Calculated properties

TASK predicts that a Ga vacancy with 3 added H near the amorphous Al2O3/amorphous InGa3Zn2O8 interface (at a depth of 2.2 Å in amorphous InGa3Zn2O8 from interface 1) (remark: one site in one model; shallow levels aren't counted) has a lowest-formation-energy charge state across the whole amorphous InGa3Zn2O8 band gap of 0.00 e.
HSE06 predicts that Ge_Ga near the a-HfO2/a-InGa3Zn2O8 interface (at a depth of 3.3 Å in amorphous InGa3Zn2O8 from interface 1) (remark: one site in one model; shallow levels aren't counted; includes a wider rearrangement of the stack) has a lowest-formation-energy charge state across the whole amorphous InGa3Zn2O8 band gap of 1 e.